First-principles data

Compound  Symmetry  Case  experimental value  Functional  Remark  Result
RuAg  P4/mmm, no. 123  on the lattice of RuIr  -  DFT (PBEsol)  -  ⟨d_NN⟩ 2.682 Å; mean distance between the silver site and the 12 closest atoms 2.685 Å
rock-salt YSe  Fm-3m  -  -  TPSS  -  density of states within about 0.2 eV of the Fermi energy 0.502 states/eV per atom; mean Fermi speed 8.330 10⁵ m/s
trigonal GST-147  -  +1% biaxial strain in the (0001) plane, other dimensions held  GeSb4Te7 (amorphous): optical gap 0.5 eV (film, optical transmission)  HSE06@PBE  doubtful: the step to a band edge, which was taken from another method's bands, may not hold here  calculated bandgap energy 0.28 eV
CoPt5GeSi5  Pm  -  -  DFT (PBE)  -  heat of formation -0.54 eV per atom
LaNbS4  I-4m2, no. 119  at 3 GPa  -  DFT (PBE)  -  average volume per atom 27.2 Å³/atom
YOCl  Cmme  on the lattice of NdOCl  -  DFT (PBE)  -  calculated bandgap energy 4.91 eV
AgGaSeTe  P4/mmm  -  -  DFT (PBE)  -  heat of formation -0.16 eV per atom
MnFe3Pd2Pt2  P4mm  -2.4% uniaxial strain along [001]  -  DFT (PBE)  -  net magnetization 1.77 μ_B/atom